clean W(110) surface, reaction Mo(cht)(CO)3 → C10H7MoO3* + H* (by C-H scission; Mo(cht)(CO)3 = tricarbonyl(cycloheptatriene)molybdenum) at a full inhibitor layer of bis(dimethylamino)dimethylsilane (bound by SiMe2(NMe2)2 → SiC4H12N* + C2H6N*; 1.3 per nm²), 1.48 nm² surface unit cell
functional: r2SCAN+rVV10
remark: not checked against measurements; the inhibitors move aside, over an unknown barrier; the top may be a constrained point on the way into the layer
transition-state energy (relative to the separated reactants): 0.80 eV
shift of the transition-state energy by the inhibitor (inhibited less uninhibited surface, each at its best site): 6.91 eV

bare Cu(111) versus amorphous Ta2O5 with 4.7 OH per nm², initial uptake of HfCl4 after the inhibitor butylphosphonic acid (100 Pa; a full layer wherever it stays), precursor at 10 Pa
functional: transition-state theory on r2SCAN+rVV10 (no better than guessing on published processes)
remark: this method missed its lab check on sticking probabilities; first steps on ideal surfaces, not a film's selectivity; one patch of a glass that a learned potential made; the limits are for a further step that takes 1 s or no time; the slab has a lower form; this approach missed its lab check on selectivity; uptake on Cu(111) is rough; uptake on Ta2O5 may be too low
lower limit of log10 of the uptake rate on Cu(111) over that on Ta2O5 (150 °C): -6.5
lower limit of log10 of the uptake rate on Cu(111) over that on Ta2O5 (250 °C): -7.5
lower limit of log10 of the uptake rate on Cu(111) over that on Ta2O5 (350 °C): -8.2
upper limit of log10 of the uptake rate on Cu(111) over that on Ta2O5 (150 °C): 0.3
upper limit of log10 of the uptake rate on Cu(111) over that on Ta2O5 (250 °C): 0.5
upper limit of log10 of the uptake rate on Cu(111) over that on Ta2O5 (350 °C): 0.7

isolated system of one neutral strontium atom and one neutral hafnium atom, b = 0 trajectory on the lowest electronic state found, as a function of relative translational energy
functional: scalar-relativistic ωB97M-V
remark: not checked against measurements
distance of closest approach (at 300 eV): 0.936 Å
distance of closest approach (at 1000 eV): 0.689 Å
distance of closest approach (at 3000 eV): 0.510 Å

Σ5 (210)[001] symmetric tilt GB in CsCl-type NiAl with P on Ni sites, solute coverage 2.73 atoms/nm²
functional: LAK + Landauer transport
remark: the same calculation in r2SCAN missed its lab check on pure metals' clean boundaries; may not be converged
specific resistance added to the clean boundary's: 0.404 fΩ m²
specific resistance: 1.25 fΩ m²
mean electron reflection probability: 56.0 %
Landauer conductance per area: 0.4461 ×10¹⁵ S/m²

clean α-Al2O3(0001) surface, C atom (in C3H5O2; bonded to 2 O and C) of reacted EtCOOH (split into C3H5O2 (on Al) and H (on O)), 0.73 nm⁻² coverage
functional: r2SCAN on r2SCAN+rVV10 geometries
remark: other products may be lower; less sure, as electrons probably drifted into a level that the hole pulls down
Bader charge of C (with the core hole, counting its charge): 0.49 e
adsorbate's gain of Bader electrons with the core hole (which overstates the charge transfer): 0.21

CH3OH* → CH3O* + H* on the Al-terminated Al3Ti(110) surface
functional: optB88-vdW//rev-vdW-DF2
remark: the same calculation in rev-vdW-DF2 missed its lab check
activation barrier from the adsorbed reactant: 0.53 eV
energy of the transition state relative to the gas-phase reactant: -0.18 eV

aqueous equilibrium [SiO2F2]²⁻ + HF + H2O ⇌ [SiF3(OH)3]²⁻
functional: PBE0-D3(BJ)/SMD//B3LYP-D4 with 12 explicit outer waters
remark: not checked against measurements, and ωB97M-V/SMD's mean absolute error on binding constants is 1.8 log units
log10 of the equilibrium constant at 25 °C: -0.2

near-interface oxygen vacancy in a-HfO2/a-In3GaZn2O8, 1.2 Å into the amorphous HfO2 from interface 2, total charge +2, reaction: H in the O vacancy + H on a nearby anion → the vacancy + H2
functional: HISS + transition-state theory with a kT/h prefactor
remark: one path at one site in one model; an end point may not be fully relaxed; may include a change elsewhere in the stack; the reactants have a lower arrangement; not checked against measurements
log10 of the zero-point-corrected forward rate per second (at 125 °C): 4.4
log10 of the zero-point-corrected forward rate per second (at 400 °C): 8.1

hexagonal gallium nitride, O substituting for N
functional: DD-RSH-CAM + a hydrogenic model with r2SCAN's band mass
remark: this method missed its lab check
transition level above valence band (+1/0): 3.61 eV
transition level below conduction band (+1/0): 0.03 eV
experiment: GaN (P63mc): defect level below the conduction band = 32.6 meV (for O, shallow donor, tentative O assignment, optical measurements), defect level below the conduction band = 33.2 meV, or 0.0332 eV (for O, donor, N site, residual impurity, freestanding GaN substrate, magneto-optics and two-electron photoluminescence)

abstraction reaction ZnCl2 + H → ZnCl + HCl in the gas phase
functional: ωB97M-V//ωB97X-D3(BJ)
Eckart tunneling factor at the highest transition state (100 °C): 1.4
Eckart tunneling factor at the highest transition state (200 °C): 1.2
Eckart tunneling factor at the highest transition state (300 °C): 1.2
Eckart tunneling factor at the highest transition state (400 °C): 1.1

Ru(EtCp)2 adsorbed on bare β-Mo2N(001), intact molecule, surface coverage 0.69 nm^-2
functional: rev-vdW-DF2
remark: the same calculation in r2SCAN+rVV10 missed its lab check; partly dissociated, with a bond stretched by over 18%; the surface is metastable, as it has a lower form
adsorption energy (negative if bound): -2.10 eV

cubic indium phosphide (F-43m), W substituting for In, defect conc. 1E20/cm3, q = +1, 2 unpaired e⁻, excl. free-carrier scattering
functional: PBEsol (partly with r2SCAN force constants) + T-matrix and Boltzmann transport
remark: the same calculation in r2SCAN missed its lab check on dopants that give free carriers; the defect's scattering is probably a little low; leaves out scattering by the defect's spin or reorientation
lattice thermal conductivity at 300 K (free paths limited by boundaries to 20 nm): 3.67 W/(m K)
lattice thermal conductivity at 300 K (free paths limited by boundaries to 100 nm): 8.16 W/(m K)
lattice thermal conductivity at 300 K (free paths limited by boundaries to 1000 nm): 16.5 W/(m K)

amorphous InGaZnO4, O atom (bonded to 1 In and 2 Zn; 3.52 Å from the defect) at interstitial H (charge -1; as a hydroxyl; nearest metals Zn at 2.2 Å, Zn at 2.3 Å, Ga at 2.4 Å, In at 2.7 Å and In at 3.0 Å)
functional: HSE06 on r2SCAN geometries
remark: such values missed their lab check; a learned potential made the glass; it may ionize in a larger cell; metals trap two of the electrons, and in HSE06 such forms are almost never as stable as charge +1; includes a lasting rearrangement of the glass
quadrupole coupling C_Q of ¹⁷O: 4.87 MHz

Si-O bond breaking by HF(aq) in SiO2 modeled as a Si(OH)3-OSi(OH)3 cluster, associative pathway, 3 additional explicit waters, etchant concentration 1 mol/L
functional: ωB97M-V/SMD//B3LYP-D4
remark: this method missed its lab check
gas-phase electronic part of the Gibbs energy barrier at 25 °C: -30.9 kJ/mol
continuum solvation part of the Gibbs energy barrier at 25 °C: 14.3 kJ/mol
zero-point part of the Gibbs energy barrier at 25 °C: 16.1 kJ/mol
thermal enthalpy part of the Gibbs energy barrier at 25 °C: -5.8 kJ/mol
entropic (-TΔS) part of the Gibbs energy barrier at 25 °C: 64.7 kJ/mol

Si-N bond breaking by HF(aq) in SiCN modeled as a Si(CH3)3-NHSiH3 cluster, associative pathway, 3 additional explicit waters, etchant concentration 1 mol/L
functional: PBE0-D3(BJ)/SMD//B3LYP-D4
remark: this method missed its lab check
Gibbs energy of the reactant complex relative to the separated reactants (25 °C): 16.4 kJ/mol
Gibbs energy of the first transition state relative to the separated reactants (Si-F forms, 25 °C): 48.3 kJ/mol
Gibbs energy of the intermediate relative to the separated reactants (adduct, 25 °C): 12.7 kJ/mol
Gibbs energy of the second transition state relative to the separated reactants (Si-N breaks, 25 °C): 14.0 kJ/mol
Gibbs energy of the product complex relative to the separated reactants (25 °C): -23.8 kJ/mol

a-SiO2 functionalized with OH at 4.1 groups/nm², B atom (in BCl2; bonded to 2 Cl, and to O of the surface) of the adsorbed product of the step O-H* + BCl3 → O-BCl2* + HCl, 0.69 nm⁻² coverage
functional: HSE06 ΔSCF on r2SCAN+rVV10 geometries
remark: its lab check passed, but had no case like this; one small patch, and a learned potential made the glass; the surface is metastable, as it has a lower form; the product may have lower forms
core-level B 1s binding energy (from the vacuum level of the adsorbate-free surface, calibrated to one measured line): 199.39 eV

non-polar orthorhombic (Pbcn) HfO2 with Si on 6.25% of the cation sites, with the dopants filling adjacent cation planes in turn, normal to the polar phase's c axis, variable-cell relaxation to zero stress, Hf30Si2O64 supercell
functional: r2SCAN+rVV10
remark: not checked against measurements
energy relative to the polar Pca21 phase: 37.0 meV per formula unit

an isolated pair of neutral Hf and Pt atoms, lowest electronic state found, spin-unrestricted
functional: scalar-relativistic r2SCAN
net number of unpaired spins (0.45 Å apart): 2
net number of unpaired spins (0.5 Å apart): 0.00
net number of unpaired spins (0.6 Å apart): 2
net number of unpaired spins (0.7 Å apart): 4
net number of unpaired spins (0.9 Å apart): 2
net number of unpaired spins (1 Å apart): 2

gaseous GaOI, name: iodooxogallium
functional: binary-encounter-Bethe (BEB) theory on Hartree-Fock orbitals with an ωB97M-V threshold
remark: not checked against measurements
peak total electron-impact ionization cross section: 9.14 Å²
electron energy at the peak of the ionization cross section: 71 eV

product complex for the gas-phase ligand-exchange reaction SnCl2 + AlH3 → SnHCl + AlH2Cl, multiplicity: singlet
functional: ωB97X-D3(BJ)
entropy at 298 K and 1 bar relative to the separated reactants: -141.7 J/(mol K)
Sn-Al distance (additional bond between the two reactants): 3.05 Å
Sn-Al Mayer bond order (additional bond between the two reactants): 0.21
Sn-H distance (additional bond between the two reactants): 1.94 Å
Sn-H Mayer bond order (additional bond between the two reactants): 0.46
Cl-Al distance (additional bond between the two reactants): 2.23 Å

the gas-phase dissociative ionization e⁻ + CoI → Co + I⁺ + 2 e⁻
functional: B2GP-PLYP-D3(BJ)//ωB97X-D3(BJ)
remark: not checked against measurements; includes a large, rough spin-orbit shift
thermochemical threshold energy at 0 K: 13.10 eV

Ti-site-substituted SrTiO3 in the perovskite structure (1 Hf per 4 f.u.), monodomain P4 phase in a (001) film, misfit strain u_m = -1%, pseudocubic axes a ≤ b, constant-strain conditions, T = 0 K
functional: r2SCAN+rVV10 with PBEsol's Born charges and ε∞
remark: this method missed its lab check; functionals give different space groups; for one orientation of the dopants; the cell is polar, so this may be a frozen ferroelectric's response; omits the quantum motion that keeps real SrTiO3 non-polar
mean static permittivity: 255
static permittivity normal to the film: 42.5
static permittivity along a: 361
static permittivity along b: 361
static permittivity along c: 42.5

scandium-doped wurtzite GaN (41.7% of cation sites), (0001) monodomain film, in-plane biaxial strain +1%, a single quasi-random Ga28Sc20N48 configuration
functional: r2SCAN+rVV10
remark: not checked against measurements
piezoelectric constant e33: 2.43 C/m²
piezoelectric constant e31: -0.55 C/m²
piezoelectric constant e15: -0.18 C/m²
piezoelectric constant e31,f of a clamped film: -2.31 C/m²

gaseous GeH2(NMe3), name: dihydrido(trimethylamine)germanium
functional: ωB97M-V//ωB97X-D3(BJ)
Ge 4p share of the orbital emptied by vertical ionization: 60 %
Ge 4s share of the orbital emptied by vertical ionization: 21 %
H 1s share of the orbital emptied by vertical ionization: 16 %
root-mean-square radius of the orbital emptied by vertical ionization: 1.7 Å

Li-Ti co-doped wurtzite GaN with 4.17% Li and 8.33% Ti on the cation sites, zero external stress, random alloy modelled by one Ga42Ti4Li2N48 SQS
functional: hybrid DFT (HSE06)
remark: the same calculation in r2SCAN+rVV10 missed its lab check
optical permittivity perpendicular to c: 5.29
optical permittivity along c: 5.45

amorphous InGaZnO_x (In/Ga/Zn molar ratio 2/1/1), O atom (bonded to 2 In and 1 Zn; 3.75 Å from the defect) at an O vacancy (charge 0; the missing O was bonded to 2 In and 2 Zn; nearest metals Zn at 1.6 Å, Zn at 1.9 Å, In at 2.1 Å, In at 2.5 Å and Ga at 3.4 Å)
functional: DFT (r2SCAN)
remark: not checked against measurements; a learned potential made the glass; with the core hole its sign may differ
initial-state O 1s binding-energy shift (relative to its element's mean in the defect-free film): -0.45 eV
initial-state O 1s binding-energy shift (relative to the same atom without the defect): 0.03 eV

Σ37 (610)[001] symmetric tilt grain boundary in diamond-cubic Si
functional: DFT (r2SCAN)
remark: not checked against measurements
work of separation: 2.38 J/m²

4H-SiC (P63mc) with Al on 1.56% of the Si sites (7.6×10²⁰ cm⁻³), periodic array of neutral dopants, site beside 4 C (hexagonal), at the undoped r2SCAN lattice, site symmetry 3m, no spin-orbit coupling
functional: TASK on r2SCAN geometries
remark: the same calculation in HSE06 missed its lab check; another form is close in energy, and other methods may prefer it
optical effective mass along c (undoped host with as many holes in rigid bands): 0.990 m_e
optical effective mass perpendicular to c (undoped host with as many holes in rigid bands): 1.08 m_e

wurtzite BeO (P63mc), interstitial P
functional: hybrid DFT (HSE06)
remark: a lower state may be missing; the guest may have taken a host atom's site; the host's gap may be too narrow; this method missed its lab check
transition level above valence band (+3/+1): 3.70 eV
transition level below conduction band (+3/+1): 5.87 eV
transition level above valence band (-1/-3): 6.83 eV
transition level below conduction band (-1/-3): 2.73 eV

the gas-phase dissociative electron attachment e⁻ + Et2O → OEt⁻ + C2H5, parent molecule: diethyl ether
functional: ωB97M-V//ωB97X-D3(BJ)
remark: not checked against measurements
thermochemical threshold energy at 0 K: 1.98 eV

isolated K atom on free-standing monolayer 1H-MoS2 containing a tilt grain boundary of misorientation angle 21.8° made of 5- and 7-membered rings with Mo-Mo homoelemental bonds, initial adsorption site, periodic layer of 120 atoms per supercell
functional: r2SCAN+rVV10
remark: the cell has a second, opposite boundary
highest filled level relative to the vacuum (on the atom's side): -4.95 eV
lowest empty level relative to the vacuum (on the atom's side): -4.73 eV

an isolated pair of neutral Mg and Cs atoms, lowest electronic state found, head-on collision, by centre-of-mass energy
functional: scalar-relativistic Hartree-Fock
remark: not checked against measurements
distance of closest approach (at 1000 eV): 0.543 Å
distance of closest approach (at 3000 eV): 0.3622 Å